First-principles data

According to r2SCAN meta-GGA, an O atom (bonded to 2 In, 1 Ga and 1 Zn; 3.30 Å from the defect) at interstitial H (charge -1; as H on metal; nearest metals In at 1.8 Å, Zn at 2.0 Å, Zn at 2.5 Å, Ga at 3.2 Å and Zn at 3.2 Å) in amorphous InGaZnO4 generated with a cooling rate of 270 K/ps (remark: not checked against measurements; a learned potential made the glass; usually not the lowest form at this charge; includes a lasting rearrangement of the glass; without the cell's charged background, about 0.2 eV higher per unit of positive charge; with the core hole its sign may differ) has an O 1s binding energy shift in the initial-state approximation, relative to the O mean in the pristine film of -0.02 eV and an initial-state chemical shift of the O 1s XPS binding energy from the same atom's defect-free value of -0.01 eV.